ordered Mg0.5Zn0.5F2 [Cmmm], +4.5% shear strain between [010] and [001] by GGA-PBE -> frequency of the lowest Γ-point optical mode (negative values denote imaginary frequencies) 76.73 cm-1, relative permittivity εr (electronic contribution, averaged over directions) 2.219
Al2B3N3P2 [Cm] by PET-OMat-S (machine-learned potential) -> frequency of the lowest Γ-point optical mode (negative values denote imaginary frequencies) -138.2 cm-1
AlGaIn4N6 [P3m1] by GGA-PBEsol -> frequency of the lowest Γ-point optical mode (negative values denote imaginary frequencies) 50.63 cm-1
MgCd2PAs [P3m1], +3.6% uniaxial strain along [11-20] by PBE+D3(BJ) -> frequency of the lowest Γ-point optical mode (negative values denote imaginary frequencies) 77.43 cm-1